Formula; Space group; Theory; Remark; Result
Bi1 S2 Te1; #5; r²SCAN+D3(BJ); -; "harmonic mean of the directional hole effective masses 0.584 m_0; Voigt–Reuss–Hill shear modulus 8.39 GPa; E_VRH 22.08 GPa; isotropic Poisson ratio (VRH) 0.315"
Bi1 La1 Rb2 Te4; #10; r2SCAN meta-GGA; -; harmonic mean of the directional hole effective masses 0.627 m_0
Li3 Na3 Po2 Te1; #44; TASK; doubtful; harmonic mean of the directional hole effective masses 0.721 m_0
F4 La1 Lu3 Te4; #44; TASK; -; harmonic mean of the directional hole effective masses 0.446 m_0
Be2 N3 P1; #36; optB86b-vdW; -; harmonic mean of the directional hole effective masses 0.989 m_0
Hf3SSe5; P3m1; rev-vdW-DF2; -; harmonic mean of the directional hole effective masses 0.278 m_0
Li2GeO3; P212121; r²SCAN+D3(BJ); doubtful; harmonic mean of the directional hole effective masses 5.627 m_0
Se2 Sn1 Sr1; #166; mTASK; -; harmonic mean of the directional hole effective masses 0.368 m_0
K2ScInO4; P2/m; MVS; doubtful; harmonic mean of the directional hole effective masses 1.364 m_0
ZrPbO4; I41md; r2SCAN meta-GGA; -; harmonic mean of the directional hole effective masses 1.879 m_0
O3 Pt1 Zn1; #161; r²SCAN+D3(BJ); -; "harmonic mean of the directional hole effective masses 1.894 m_0; maximum zone-centre vibrational frequency of the computational cell 649.8 cm^-1"
ordered Mg0.25Zn0.75Se0.75Te0.25; #38; DFT-LDA; -; harmonic mean of the directional hole effective masses 0.231 m_0
Ge2 Mg1 O4 Sn1; #107; r²SCAN+rVV10; -; "harmonic mean of the directional hole effective masses 1.934 m_0; maximum zone-centre vibrational frequency of the computational cell 641.5 cm^-1"
Br1 Ca2 Sb1; #166; DFT (PBEsol); -; "harmonic mean of the directional hole effective masses 0.426 m_0; Voigt–Reuss–Hill shear modulus 14.96 GPa; E_VRH 38.17 GPa; stiffness matrix element C11 53.98 GPa; stiffness matrix element C12 21.36 GPa"
Cs2 Mg2 O7 Si2; #162; r2SCAN meta-GGA; doubtful; harmonic mean of the directional hole effective masses 1.981 m_0
Cs3NaS; Pm-3m; SOGGA; doubtful: the gap is so narrow that the bands may be inverted; harmonic mean of the directional hole effective masses 0.856 m_0
AgAl2AsSe2; I-4m2; MS0; -; harmonic mean of the directional hole effective masses 0.421 m_0
Au1 I1 K2; #225; r2SCAN meta-GGA; -; harmonic mean of the directional hole effective masses 0.615 m_0
YTlGeBr6; P312; DFT (PBEsol); -; "harmonic mean of the directional hole effective masses 1.715 m_0; Voigt–Reuss–Hill shear modulus 5.65 GPa; E_VRH 15.15 GPa; stiffness matrix element C11 31.64 GPa; stiffness matrix element C12 19.11 GPa"
Ag2 Cl3 Rb1; #71; DFT (PBEsol); -; "harmonic mean of the directional hole effective masses 0.955 m_0; Voigt–Reuss–Hill shear modulus 7.73 GPa; E_VRH 21.22 GPa; isotropic Poisson ratio (VRH) 0.373; longitudinal wave speed cL in a polycrystal 2.953 km/s"
B2NP; P-4m2; r2SCAN meta-GGA; -; harmonic mean of the directional hole effective masses 0.310 m_0
As1 Cd1 In1 S1; #160; r²SCAN+D4; -; harmonic mean of the directional hole effective masses 0.118 m_0
Ga1 In2 N7 Sc4; #160; DFT (PBEsol); -; "harmonic mean of the directional hole effective masses 0.452 m_0; Voigt–Reuss–Hill shear modulus 120.3 GPa; E_VRH 301.6 GPa; stiffness matrix element C11 391.2 GPa; stiffness matrix element C12 126.2 GPa"
Cd2 Cl4 I2 Mn1; #12; optPBE-vdW; doubtful; harmonic mean of the directional hole effective masses 1.382 m_0